Calculated properties

Within r2SCAN, a neutral V_{Al} center in TiAlN2 (R-3m) (Al-rich) is found to have a formation energy of 1.92 eV. Al4GaAs5 (Imm2) was studied in r2SCAN, where its modulus of rigidity (G) equals 45 GPa and its modulus of elasticity equals 113 GPa. The (100) surface plane of Zr2B (I4/m) was studied in the study of adsorption in HSE06+D4 (starting from r2SCAN's structures), where its adsorption energy of oxygen from HSE06 with the D4 dispersion correction equals -3.48 eV. Y4Zn3Al (Pmmm) was studied in r2SCAN, where its theoretical density equals 5.25 g/cm3, its energy above the lowest-energy combination of other phases equals 5 meV per atom, its E_coh equals 3.47 eV atom⁻¹ and its density of states at the Fermi level equals 0.74 per eV per atom.